According to r2SCAN+rVV10, Zr(NMe2)4 adsorbed on bare hexagonal La2O3(0001) (coverage 0.83 per nm², intact) (remark: not checked against measurements) has an adsorption energy (negative if bound) of -2.70 eV.
According to RPBE-D3//r2SCAN+rVV10, CH4 adsorbate on α-quartz SiO2(0001) with 9.7 F atoms nm⁻² (coverage 0.70 per nm², intact) (remark: not checked against measurements) has an adsorption energy (negative if bound) of -0.12 eV.
At the HSE06-D3//r2SCAN+rVV10 level, GaEt3 adsorbed on Si(110), with one H on each top Si atom (coverage 0.80 per nm², intact) (remark: not checked against measurements) shows an adsorption energy (negative if bound) of -0.71 eV.
According to r2SCAN+rVV10//rev-vdW-DF2, RhH(PF3)4 on Rh(111) with 5.7 preadsorbed NH per nm² (1.57 nm² cell) (remark: the same calculation in rev-vdW-DF2 missed its lab check on clean surfaces; an adsorbed state may be short-lived; the slab's lower magnetic state isn't used) has an adsorption energy (negative if bound) of -2.04 eV.
According to rev-vdW-DF2//r2SCAN+rVV10, clean InP(110) with adsorbed CHF3 (coverage 0.68 per nm², intact) (remark: the same calculation in r2SCAN+rVV10 missed its lab check) has an adsorption energy (negative if bound) of -0.25 eV.
At the RPBE//rev-vdW-DF2 level, IrCl3 adsorbed on silicon-terminated IrSi(011) (lattice axes b < a < c) with a precoverage of 7.6 Cl per nm² (1.57 nm² cell) (remark: the same calculation in rev-vdW-DF2 missed its lab check on clean surfaces; the layer rearranges into a higher form than its reference, and a lower one may exist; an adsorbed state may be short-lived) shows an adsorption energy (negative if bound) of -0.20 eV.
At the r2SCAN+rVV10 level, C2H4 adsorbed on fluorinated rutile SnO2(110), with 4.7 terminal F and 4.7 bridging F per nm² (coverage 0.78 per nm², intact) (remark: not checked against measurements; depends on the slab's thickness) shows an adsorption energy (negative if bound) of -0.43 eV.
At the r2SCAN+rVV10//rev-vdW-DF2 level, SiHCl3 adsorbed on Si-terminated CoSi2(111) precovered with 0.7 iPr-dad per nm² (1.49 nm² cell, iPr-dad: 1,4-diisopropyl-1,4-diazabutadiene) (remark: the same calculation in rev-vdW-DF2 missed its lab check on clean surfaces) shows an adsorption energy (negative if bound) of -0.50 eV.